Calculated properties

At the HSE06 level, RbBaLaTi3O9 (Pmn21) shows a calculated smallest valence-to-conduction band separation at the same k-point of 3.28 eV.
At the r²SCAN level, TlLi$_{3}$Cl$_{6}$ (C2/m) shows a high-frequency dielectric constant of 3.36, a min. optical phonon freq. (Γ point) of 75 cm-1, a highest optical phonon frequency for q → 0 including the nonanalytic term of 382 cm-1, a total width Δω of the hyperbolic spectral ranges of 250 cm-1 and a lowest polar transverse optical phonon frequency ω$_{TO}$ of 76 cm-1.
At the r²SCAN level, BiNaCs$_{2}$Br$_{6}$ (I4/m) shows a high-frequency dielectric constant of 3.36.
According to HSE06, AuAgCs$_{2}$Cl$_{6}$ (I4/mmm) has a ΔE$_{f}$ of -1.18 eV atom⁻¹.